Simulation summary

Sn2Ge9Si [P3m1], Ga replacing Ge (site 7 of 9), 1/36 substitution by GGA-PBEsol → calculated gap between filled and empty levels 0.000 eV
In6GaPAs6 [R3m], neutral Ga-on-As antisite defect (site 1 of 6), periodic cell with 42 atoms by HSE06 hybrid DFT (remark: doubtful: the moment doesn't fit the electron count, so bands are partly filled on this k-mesh) → calculated gap between filled and empty levels 0.000 eV, net spin moment of the cell 0.502 μB, largest spin moment on one atom 0.075 μB
bridgmanite (MgSiO3) [Pnma], Pt replacing Mg, 1/8 substitution by GGA-PBEsol → calculated gap between filled and empty levels 0.670 eV
Bi2InS4Cl [C2/m], Si replacing Bi, 1/6 substitution by DFT-LDA → calculated gap between filled and empty levels 0.331 eV
Ba2HgAsBi [Cc] by DFT-LDA → calculated gap between filled and empty levels 0.000 eV
Li4CuCl5 [R3m], Pd replacing Li (site 3 of 4), 1/16 substitution by HSE06 hybrid DFT → calculated gap between filled and empty levels 1.786 eV, net spin moment of the cell 1 μB, largest spin moment on one atom 0.674 μB
Cu2In2S3Te [C2] by PBEsol+D3 → calculated gap between filled and empty levels 0.151 eV
GaAl3N3P [Pm], Cd substituting for Ga, 1 in 4 by HSE06 hybrid DFT → calculated gap between filled and empty levels 0.000 eV
stannite Cu2CdSnSe4, Cr replacing Cu, 1/10 substitution by r2SCAN meta-GGA (remark: doubtful: the moment doesn't fit the electron count, so bands are partly filled on this k-mesh) → calculated gap between filled and empty levels 0.000 eV
Cu2HgSiS4 [Pmn21], In substituting for Hg, 1 in 4 by DFT-LDA → calculated gap between filled and empty levels 0.000 eV
Sn2Ge6Se7Te [Pm], neutral vacant Ge site (site 3 of 6), periodic cell with 32 atoms by rVV10 (remark: doubtful: the cells may differ in a second way, such as a distortion that only some of them made, so their differences needn't come from the stated change) → calculated gap between filled and empty levels 0.000 eV
Hg2Zn4SeTe5 [P3m1], neutral Zn-on-Hg antisite defect (next to 3 Se and 1 Te), periodic cell with 48 atoms by AM05 → calculated gap between filled and empty levels 0.060 eV
scheelite-type LuVO4, Dy replacing Lu, 1/4 substitution by GGA-PBEsol (remark: doubtful) → calculated gap between filled and empty levels 0.000 eV
SrNi4O8 [R-3m], Ge replacing O (site 2 of 2), 1/16 substitution by GGA-PBEsol → calculated gap between filled and empty levels 0.000 eV
In6PAs5 [R3], neutral Cu interstitial, 24-atom cell by GGA-PBEsol → calculated gap between filled and empty levels 0.000 eV
Hf2TiPd4As4 [Pm], Te replacing As (next to 2 Hf, 4 Pd and 1 Ti), 1/16 substitution by GGA-PBEsol → calculated gap between filled and empty levels 0.000 eV
SnHg3S4 [I-42m], Cu replacing Sn, 1/4 substitution by HSE06 hybrid DFT → calculated gap between filled and empty levels 0.000 eV
In6AlP5Sb2 [P1] by DFT-LDA (remark: doubtful: the result may owe much to the strain of another method's geometry) → calculated gap between filled and empty levels 0.000 eV
Si6C5Ge [C222], B replacing C (site 3 of 3), 1/20 substitution by GGA-PBEsol → calculated gap between filled and empty levels 0.000 eV
Ga2AsSb [P1], neutral vacant Sb site (site 4 of 4), periodic cell with 48 atoms by optPBE-vdW → calculated gap between filled and empty levels 0.000 eV
SrMn2F6 [P-31m], neutral vacant F site, periodic cell with 27 atoms by HSE06 hybrid DFT → calculated gap between filled and empty levels 1.530 eV, net spin moment of the cell 29 μB, largest spin moment on one atom 4.464 μB
BaCoP2O7 [P-1], Si replacing P (site 1 of 2), 1/12 substitution by HISS → calculated gap between filled and empty levels 1.682 eV, net spin moment of the cell 19 μB, largest spin moment on one atom 3.194 μB
Zr3Au2Al [I4_1/amd], neutral Al-on-Au antisite defect, periodic cell with 48 atoms by GGA-PBEsol → calculated gap between filled and empty levels 0.000 eV
SnGe12Si [R3m], neutral Sn-on-Ge antisite (site 1 of 12), 42-atom cell by DFT-LDA → calculated gap between filled and empty levels 0.000 eV
In6Al2P5Sb3 [Pm], neutral vacant In site (site 6 of 6), periodic cell with 32 atoms by HSE03 (remark: doubtful: the moment doesn't fit the electron count, so bands are partly filled on this k-mesh) → calculated gap between filled and empty levels 0.000 eV, net spin moment of the cell 1.749 μB, largest spin moment on one atom 0.290 μB
SnSi9 [I-4], neutral Sn interstitial, periodic cell with 30 atoms by TPSS → calculated gap between filled and empty levels 0.000 eV
Cu3As2O8 [P-1], Mo replacing As, 1/4 substitution by HSE06 hybrid DFT (remark: not the ground state) → calculated gap between filled and empty levels 1.323 eV, net spin moment of the cell 5 μB, largest spin moment on one atom 0.783 μB
ZrBr2I2 [C2/c], neutral vacant Zr site, periodic cell with 30 atoms by HSE06+D3(BJ) → calculated gap between filled and empty levels 1.389 eV
BaSrSi [F-43m] by GGA-PBEsol → calculated gap between filled and empty levels 0.073 eV
AuAsTe [Pca2_1], neutral Au-on-As antisite defect, periodic cell with 24 atoms by r2SCAN+D3(BJ) → calculated gap between filled and empty levels 0.000 eV
Hf2Zr2SSe7 [P3m1], As substituting for Se (site 2 of 7), 1 in 28 by rVV10 → calculated gap between filled and empty levels 0.000 eV
K2Hg2AsSb [P3m1], neutral As-on-Sb antisite defect, periodic cell with 24 atoms by HSE12s → calculated gap between filled and empty levels 0.061 eV